crystal  space group  system  theory  remark  result
cubic Ta$_{2}$CrRu intermetallic  Fm$\bar{3}$m  neutral Cr-site vacancy, 32-atom supercell  r2SCAN  -  density of states within about 0.4 eV of the Fermi energy 0.347 states/eV per atom
monoclinic hafnium zinc nitride Hf$_{4}$ZnN$_{2}$  P2$_{1}$/m  -  MS-PBEl  -  density of states within about 0.4 eV of the Fermi energy 0.314 states/eV per atom
hexagonal yttrium niobium nitride YNbN$_{2}$  P6$_{3}$/mmc  Ta replacing Nb, 1 out of 8  r2SCAN  doubtful: the average over energy may be far from the value at the Fermi level itself, and can even change the other way  density of states within about 0.4 eV of the Fermi energy 0.023 states/eV per atom
monoclinic tantalum triselenide  P2$_{1}$/m  Y replacing Ta (site 2 of 2), 1 out of 8  rVV10  -  density of states within about 0.4 eV of the Fermi energy 0.235 states/eV per atom
monoclinic zirconium vanadium selenide ZrVSe$_{4}$  P2/m  -  MS-PBEl  -  density of states within about 0.4 eV of the Fermi energy 0.386 states/eV per atom; near-E$_{F}$ spin polarization 66.03 %; largest on-site spin moment 1.449 μ_B
tetragonal chromium nitride  I4/mmm  H replacing N, 1 out of 16  TASK  -  density of states within about 0.4 eV of the Fermi energy 0.165 states/eV per atom; total magnetization of the cell 0.001 μ_B; largest on-site spin moment 2.962 μ_B
monoclinic PdCu$_{4}$ intermetallic  C2/m  neutral Pd-site vacancy, 30-atom supercell  r2SCAN+D3(BJ)-ATM  -  density of states within about 0.4 eV of the Fermi energy 0.302 states/eV per atom
cubic Ni$_{7}$SiAl$_{8}$  Fd$\bar{3}$m  two solute atoms far from each other  LDA (VWN)  -  density of states within about 0.4 eV of the Fermi energy 0.337 states/eV per atom
orthorhombic titanium iridium silicide Ti$_{3}$Ir$_{2}$Si$_{3}$  Cmcm  -  BEEF-vdW  -  density of states within about 0.4 eV of the Fermi energy 0.676 states/eV per atom
monoclinic AgCu$_{2}$ intermetallic  Cm  neutral Cu antisite on the Ag site (site 1 of 3), 36-atom supercell  PBEsol  -  density of states within about 0.4 eV of the Fermi energy 0.299 states/eV per atom
Ti2AlN  P63/mmc  Na substituting for Al, 1 in 8  AM05  -  density of states within about 0.4 eV of the Fermi energy 0.538 states/eV per atom
hP6-tungsten diboride  -  S replacing B, 1 out of 16  LDA  -  density of states within about 0.4 eV of the Fermi energy 0.242 states/eV per atom